DFT results

- monoclinic HfO2 in P21/c, S on O's site next to W on Hf's site, charge -1, spin 3/2, on the O site with 3 Hf at a mean 2.08 Å, about C1 symmetry, nucleus: S with 1 W at 2.29 Å and 2 Hf at 2.40 to 2.49 Å, part of the defect, 2.29 Å from the atom with the most spin: hybrid DFT (HSE06) quadrupole coupling eQVzz/h of ³³S -4.49 MHz, field-gradient asymmetry η 0.43, net spin on the atom (in its Voronoi cell) 0.079 electrons, net s spin on the atom (in its PAW sphere) -0.003 electrons, net p spin on the atom (in its PAW sphere) -0.013 electrons, net d spin on the atom (in its PAW sphere) 0.023 electrons